DFT results

Task: estimate the rev-vdW-DF2//r2SCAN+rVV10 result for the reaction O-H* + GaCl3 → O-GaCl2* + HCl at a full inhibitor layer of aniline (bound by aniline + OH* → C6H6N* + H2O; 4.2 per nm²) on a-HfO2 (6.7 OH/nm²) (1.19 nm² supercell) (remark: not checked against measurements; one patch of a glass that a learned potential made).
Answer: transition-state energy (relative to the separated reactants) 0.66 eV, activation barrier (from the adsorbed state) 1.62 eV, shift of the transition-state energy by the inhibitor (inhibited less uninhibited surface, each at its best site) 1.57 eV, reaction energy (from the separated reactants to the adsorbed products) 0.61 eV and reaction energy (from the separated reactants to the separated products) -0.03 eV